Calculated properties

At the r²SCAN+rVV10 level, the reaction O-H* + ZrCp(NMe2)3 → O-Zr(C5H5)(NMe2)2* + HNMe2 (ZrCp(NMe2)3 = (cyclopentadienyl)tris(dimethylamido)zirconium) at a full inhibitor layer of (dimethylamino)trimethylsilane (bound by SiMe3(NMe2) + H* → SiC3H9* + C2H7N; 2.5 per nm²) on a-HfO₂ (6.7 OH/nm²) (simulation cell cross-section 1.19 nm²) (remark: a surface atom is drawn up, over an unknown barrier; an unconfirmed saddle; one patch of a glass that a learned potential made) shows a reacting H-N distance at the transition state of 1.51 Å, a reacting Zr-O distance at the transition state of 2.37 Å, a reacting O-H distance at the transition state of 1.06 Å and a reacting Zr-N distance at the transition state of 2.24 Å.